We ran r2SCAN-L on C15 NbCo2 (Fd-3m) (+1% uniaxial strain along [111]) and found that its computed band gap is 0.0 eV. As measured, unstrained NbCo2 (MgCu2 type, Fd-3m) has a band gap of 0 eV (a metal, no gap).

We ran DFT-LDA on beta-HgS (F-43m) (+1.2% shear strain between [110] and [001]) and found that its energy difference ΔE with respect to the unstrained lattice is 0.264 meV/atom and its stress in shear is 0.285 GPa.